Calculated properties

clean Ru(0001), Cl atom (in Cl4W; bonded to W, and to Ru of the surface; one of 3 alike) of reacted WCl6 (split into Cl4W (on Ru) and 2 × Cl (on Ru)), adsorbed at a surface density of 0.99 × 10¹⁴ per cm² by PBEsol ΔSCF on r2SCAN+rVV10 geometries (remark: its lab check passed, but had no case like this; other products may be lower) → Cl 2p3/2 core-level binding energy (CLBE, Fermi-level reference, aligned to one measured peak) 198.93 eV
uncovered (100) face of Si₀.₅Ge₀.₅, reconstructed into asymmetric dimers with primitive (2×2) periodicity, Cl atom (bonded to Si; Cl-Si 2.20 Å) of intact adsorbed Si2Cl6, adsorbed at a surface density of 0.82 × 10¹⁴ per cm² by r2SCAN ΔSCF on r2SCAN+rVV10 geometries (remark: its lab check passed, but had no case like this; one random arrangement of the alloy; at best metastable, as a reacted form is lower) → Cl 2p3/2 binding energy (referenced to the vacuum level of the adsorbate-free surface, calibrated to one measured line) 203.17 eV
Ir(111)-(2×2) with 0.25 ML of O in fcc sites, Cl atom (bonded to Si) of intact adsorbed SiCl2, adsorbed at a surface density of 0.98 × 10¹⁴ per cm² by PBEsol ΔSCF on r2SCAN+rVV10 geometries (remark: its lab check passed, but had no case like this; a bond of the surface opens) → Cl 2p3/2 core-level binding energy (CLBE, Fermi-level reference, aligned to one measured peak) 198.81 eV
(0001)-oriented crystalline SiO₂ (α-quartz) with 9.7 geminal surface hydroxyls per nm², Cl atom (bonded to In; one of 3 alike) of intact adsorbed InCl3, adsorbed at a surface density of 0.70 × 10¹⁴ per cm² by PBEsol ΔSCF on r2SCAN+rVV10 geometries (remark: its lab check passed, but had no case like this) → Cl 2p3/2 binding energy (referenced to the vacuum level of the adsorbate-free surface, calibrated to one measured line) 204.54 eV